DFT results

r2SCAN+rVV10 predicts that a (0001) slab of barium chromium nitride Ba3CrN3 in P63/m (8.1 Å thick layer) has a calculated bandgap of 0.00 eV.
PBEsol predicts that an As-on-Si substitution (AsSi) (3-fold site) in hafnium nickel silicide Hf3Ni2Si4 in C2/m (site fraction 1/12) has an energy of substitution of 0.82 eV.
PET-OMat-S (machine-learned potential) gives neutral Cd on the Te site (CdTe) (next to 4 Cd) in Cd5HgSe4Te2 in Cm (pure-element reservoirs, 36-atom supercell) an E_form of 2.48 eV.
TM predicts that a Ge-on-Si substitution (GeSi) (site 1 of 2) in MoSi7C8 in I-4m2 (site fraction 1/14) (remark: doubtful: it includes the strain energy of another functional's geometry) has an energy of substitution of 1.23 eV.